According to SOGGA, Heusler HfCu2Al [Fm-3m] has a density of states within about 0.4 eV of the Fermi level of 0.297 states/eV per atom.
According to PBEsol, the point defect Al_Pb in half-Heusler ErAuPb (sublattice concentration 1/8) (remark: doubtful) has a density of states within about 0.4 eV of the Fermi level of 2.034 states/eV per atom.
At the N12 level, Te substituting for Sb in GaAlSb2 [C222] (10% Te) shows a density of states within about 0.4 eV of the Fermi level of 0.380 states/eV per atom.
According to PBEsol, a neutral Zn-on-Hf antisite (site 1 of 2) in Hf4AuZnC2 [P-6m2] (32-atom cell) has a density of states within about 0.4 eV of the Fermi level of 0.580 states/eV per atom.
According to HSE06, Sc3C2 [P-3m1] has a density of states within about 0.4 eV of the Fermi level of 0.256 states/eV per atom.
At the PBEsol level, PdCu3 [P6_3/mmc] shows a density of states within about 0.4 eV of the Fermi level of 0.355 states/eV per atom.
At the PBEsol level, Y6In2NO [Fm-3m] shows a density of states within about 0.4 eV of the Fermi level of 0.446 states/eV per atom, a shear modulus (Hill average) of 63.66 GPa, a Young's modulus (Hill average) of 155.2 GPa, an elastic constant C11 of 180.6 GPa, an elastic constant C12 of 47.58 GPa and an elastic constant C44 of 61.82 GPa.
According to HSE06, the point defect Mo_W in W2Cr2CN3 [P-6m2] (5.56% Mo substitution) has a density of states within about 0.4 eV of the Fermi level of 0.404 states/eV per atom.
According to r2SCAN, Ni substituting for Fe in Zr5Fe2Pd [I4/mcm] (1 in 8) has a density of states within about 0.4 eV of the Fermi level of 0.879 states/eV per atom.
At the r2SCAN level, a neutral Ru vacancy in RuPt2CuAl2 [P-4m2] (24-atom cell) shows a density of states within about 0.4 eV of the Fermi level of 0.672 states/eV per atom.
According to HSE06, a neutral Si vacancy in Sc2AlSi2 [Immm] (40-atom cell) has a density of states within about 0.4 eV of the Fermi level of 0.360 states/eV per atom.
According to PBEsol, a neutral C interstitial in NiAg2Cu5 [Pmmm] (32-atom cell) has a density of states within about 0.4 eV of the Fermi level of 0.373 states/eV per atom.
According to PBEsol, Cu2PdSiTe4 [I-42m] has a density of states within about 0.4 eV of the Fermi level of 0.524 states/eV per atom.
At the BLYP level, a neutral Al-on-Mg antisite (16-fold site) in Mg5Al9 [R-3m] (56-atom cell) shows a density of states within about 0.4 eV of the Fermi level of 0.413 states/eV per atom.
According to GAM, MoRu3Si2 [P4/mmm] has a density of states within about 0.4 eV of the Fermi level of 0.475 states/eV per atom.
At the v2-sregTM level, the neutral point defect V_Mg (4-fold site) in Mg5Ga4Al4 [P-1] (26 atoms per supercell) shows a density of states within about 0.4 eV of the Fermi level of 0.426 states/eV per atom.